Within DFT-r2SCAN, Pd4 Pt4 Zn1 (space group I4/mmm) is found to have a Pd 4d partial density of states at the Fermi level per eV per Pd atom of 1.08, a Pt 5d partial density of states at the Fermi level per eV per Pt atom of 1.26 and a Zn 3d partial density of states at the Fermi level per eV per Zn atom of 0.007.
F12 Hg4 K3 (space group Im-3) was studied in DFT-r2SCAN, where its Hg 5d partial density of states at the Fermi level per eV per Hg atom equals 0.51 and its F 2p partial density of states at the Fermi level per eV per F atom equals 0.30.
Ca2Cu4Ga3Sn (space group P-4m2) was studied in DFT-r2SCAN, where its Ca 3d partial density of states at the Fermi level per eV per Ca atom equals 0.40, its Cu 3d partial density of states at the Fermi level per eV per Cu atom equals 0.10, its Ga 4s partial density of states at the Fermi level per eV per Ga atom equals 0.049, its Ga 4p partial density of states at the Fermi level per eV per Ga atom equals 0.53, its Sn 5s partial density of states at the Fermi level per eV per Sn atom equals 0.051 and its Sn 5p partial density of states at the Fermi level per eV per Sn atom equals 0.31.
Au4 La1 Zn6 (space group P-6m2) was studied in DFT-r2SCAN, where its La 5d partial density of states at the Fermi level per eV per La atom equals 1.09, its La 4f partial density of states at the Fermi level per eV per La atom equals 0.11, its Au 5d partial density of states at the Fermi level per eV per Au atom equals 0.080 and its Zn 3d partial density of states at the Fermi level per eV per Zn atom equals 0.007.
Ag1 Bi1 Pt4 (space group F-43m) was studied in DFT-r2SCAN, where its Pt 5d partial density of states at the Fermi level per eV per Pt atom equals 0.69, its Ag 4d partial density of states at the Fermi level per eV per Ag atom equals 0.057, its Bi 6s partial density of states at the Fermi level per eV per Bi atom equals 0.010 and its Bi 6p partial density of states at the Fermi level per eV per Bi atom equals 0.61.
Ni1 Pd1 Rh6 (space group C2/m) was studied in DFT-r2SCAN, where its Ni 3d partial density of states at the Fermi level per eV per Ni atom equals 1.23, its Rh 4d partial density of states at the Fermi level per eV per Rh atom equals 1.16 and its Pd 4d partial density of states at the Fermi level per eV per Pd atom equals 0.89.
Within DFT-r2SCAN, MgAgAs (space group F-43m) is found to have an Ag 4d partial density of states at the Fermi level per eV per Ag atom of 0.001, an As 4s partial density of states at the Fermi level per eV per As atom of 0.00 and an As 4p partial density of states at the Fermi level per eV per As atom of 0.004.
Within DFT-r2SCAN, B2 Nb2 Ni3 (space group Cmmm) is found to have a Nb 4d partial density of states at the Fermi level per eV per Nb atom of 0.69, a Ni 3d partial density of states at the Fermi level per eV per Ni atom of 0.64 and a B 2p partial density of states at the Fermi level per eV per B atom of 0.078.
Within DFT-r2SCAN, Ac6 Bi1 O12 (space group R-3) is found to have a Bi 6s partial density of states at the Fermi level per eV per Bi atom of 0.001, a Bi 6p partial density of states at the Fermi level per eV per Bi atom of 0.002, an Ac 6d partial density of states at the Fermi level per eV per Ac atom of 0.039, an Ac 5f partial density of states at the Fermi level per eV per Ac atom of 0.11 and an O 2p partial density of states at the Fermi level per eV per O atom of 0.77.
Within DFT-r2SCAN, Hf1 Nb3 Ta4 (space group P4/mmm) is found to have a Hf 5d partial density of states at the Fermi level per eV per Hf atom of 1.21, a Ta 5d partial density of states at the Fermi level per eV per Ta atom of 1.19 and a Nb 4d partial density of states at the Fermi level per eV per Nb atom of 1.12.
Al1 Ga5 (space group Cmmm) was studied in DFT-r2SCAN, where its Ga 4s partial density of states at the Fermi level per eV per Ga atom equals 0.11, its Ga 4p partial density of states at the Fermi level per eV per Ga atom equals 0.21 and its Al 3p partial density of states at the Fermi level per eV per Al atom equals 0.20.
Within r2SCAN+U, F12 K2 Ni3 Tl1 (space group R-3m) is found to have a Tl 6s partial density of states at the Fermi level per eV per Tl atom of 0.001, a Tl 6p partial density of states at the Fermi level per eV per Tl atom of 0.00, a Ni 3d partial density of states at the Fermi level per eV per Ni atom of 0.074 and a F 2p partial density of states at the Fermi level per eV per F atom of 0.021.
Within DFT-r2SCAN, Cu1 Hf6 Sb2 (space group P-62m) is found to have a Hf 5d partial density of states at the Fermi level per eV per Hf atom of 0.84, a Cu 3d partial density of states at the Fermi level per eV per Cu atom of 0.24, a Sb 5s partial density of states at the Fermi level per eV per Sb atom of 0.010 and a Sb 5p partial density of states at the Fermi level per eV per Sb atom of 0.065.
Within r2SCAN+rVV10, Hg5TeSe4 (space group P3m1) is found to have a Hg 5d partial density of states at the Fermi level per eV per Hg atom of 0.005, a Te 5s partial density of states at the Fermi level per eV per Te atom of 0.00, a Te 5p partial density of states at the Fermi level per eV per Te atom of 0.16 and a Se 4p partial density of states at the Fermi level per eV per Se atom of 0.016.
Within DFT-r2SCAN, Sr3Mg7Pd4 (space group C2/m) is found to have a Sr 4d partial density of states at the Fermi level per eV per Sr atom of 0.64 and a Pd 4d partial density of states at the Fermi level per eV per Pd atom of 0.11.
Within DFT-r2SCAN, Mo2 Nb1 Ti2 (space group R-3m) is found to have a Ti 3d partial density of states at the Fermi level per eV per Ti atom of 1.29, a Nb 4d partial density of states at the Fermi level per eV per Nb atom of 0.66 and a Mo 4d partial density of states at the Fermi level per eV per Mo atom of 0.70.
EuAcPd4 (space group F-43m) was studied in DFT-r2SCAN, where its Eu 5d partial density of states at the Fermi level per eV per Eu atom equals 0.43, its Eu 4f partial density of states at the Fermi level per eV per Eu atom equals 0.57, its Ac 6d partial density of states at the Fermi level per eV per Ac atom equals 0.66, its Ac 5f partial density of states at the Fermi level per eV per Ac atom equals 0.077 and its Pd 4d partial density of states at the Fermi level per eV per Pd atom equals 0.26.
Ir1 Pd2 V1 (space group Ama2) was studied in DFT-r2SCAN, where its V 3d partial density of states at the Fermi level per eV per V atom equals 1.25, its Ir 5d partial density of states at the Fermi level per eV per Ir atom equals 0.89 and its Pd 4d partial density of states at the Fermi level per eV per Pd atom equals 0.58.
Cr3 Hf1 Pt12 (space group P4/mmm) was studied in DFT-r2SCAN, where its Hf 5d partial density of states at the Fermi level per eV per Hf atom equals 0.18, its Cr 3d partial density of states at the Fermi level per eV per Cr atom equals 1.69 and its Pt 5d partial density of states at the Fermi level per eV per Pt atom equals 1.03.
Within DFT-r2SCAN, Ni2 Sc1 Zr2 (space group C2/m) is found to have a Sc 3d partial density of states at the Fermi level per eV per Sc atom of 0.64, a Zr 4d partial density of states at the Fermi level per eV per Zr atom of 0.81 and a Ni 3d partial density of states at the Fermi level per eV per Ni atom of 0.25.
Au1 Hf2 Zr1 (space group P4/mmm) was studied in DFT-r2SCAN, where its Hf 5d partial density of states at the Fermi level per eV per Hf atom equals 0.88, its Zr 4d partial density of states at the Fermi level per eV per Zr atom equals 0.44 and its Au 5d partial density of states at the Fermi level per eV per Au atom equals 0.058.
Cr1 In2 S4 (space group Imma) was studied in DFT-r2SCAN, where its In 5s partial density of states at the Fermi level per eV per In atom equals 0.024, its In 5p partial density of states at the Fermi level per eV per In atom equals 0.011, its Cr 3d partial density of states at the Fermi level per eV per Cr atom equals 0.28 and its S 3p partial density of states at the Fermi level per eV per S atom equals 0.037.
Within DFT-r2SCAN, Co1 Fe2 Rh1 (space group P4/mmm) is found to have a Fe 3d partial density of states at the Fermi level per eV per Fe atom of 0.80, a Co 3d partial density of states at the Fermi level per eV per Co atom of 0.22 and a Rh 4d partial density of states at the Fermi level per eV per Rh atom of 0.31.
Mg4 Pd4 Pt5 (space group I4/m) was studied in DFT-r2SCAN, where its Pd 4d partial density of states at the Fermi level per eV per Pd atom equals 0.44 and its Pt 5d partial density of states at the Fermi level per eV per Pt atom equals 0.59.